With DFT (PBEsol), we obtain for tetragonal RbNaCd2Bi2 [P4mm] a bulk modulus B of 17 GPa.

With DFT (PBEsol), we obtain for orthorhombic ScNiLiAl [Imm2] a bulk modulus B of 95 GPa.

Calculations on triclinic Li6P2Te3Se5 [P1] with r2SCAN meta-GGA yield a bulk modulus B of 25 GPa.

Calculations on monoclinic YSc3Al2N6 [Pm] with PET-MAD-S 1.6 (machine-learned potential) yield a bulk modulus B of 142 GPa.

Calculations on tetragonal MnCoNi2 [P4/mmm] with PET-OMat-S (machine-learned potential) yield a bulk modulus B of 156 GPa.

With DFT (PBEsol), we obtain for cubic AgCuSn [F-43m] a bulk modulus B of 93 GPa.

Calculations on CsRbPdH2 [Cmcm] with DFT (PBEsol) yield a bulk modulus B of 15 GPa.

With Stillinger-Weber (force field), we obtain for Cd3Hg2S4Te [Imm2] a bulk modulus B of 59 GPa.

Calculations on Mn2Fe3Ni2 [C2/m] with MEAM (force field) (remark: not the ground state) yield a bulk modulus B of 162 GPa.

With DFT (PBEsol), we obtain for monoclinic Sc5SiS5 [C2/m] a bulk modulus B of 84 GPa.

With DFT (PBEsol), we obtain for tetragonal TaRuCo2 [I4/mmm] a bulk modulus B of 281 GPa.

With DFT (PBEsol), we obtain for rhombohedral Cd2Zn3S2Te3 [R3m] a bulk modulus B of 52 GPa.

Calculations on cubic Ni2SiO4 [Fd-3m] with DFT (PBEsol) yield a bulk modulus B of 223 GPa. As measured, Ni2SiO4 (Fd-3m) has a bulk modulus of 223 GPa (γ (spinel), isothermal, Birch-Murnaghan fit with K' fixed at 4, static compression).

With DFT (PBEsol), we obtain for orthorhombic YbAuIn2 [Cmcm] a bulk modulus B of 72 GPa.

Calculations on monoclinic Ca4IrCu [C2/c] with DFT (PBEsol) yield a bulk modulus B of 34 GPa.

Calculations on Au8In2SnPbSb4 [Cmmm] with PET-OMat-S (machine-learned potential) yield a bulk modulus B of 65 GPa.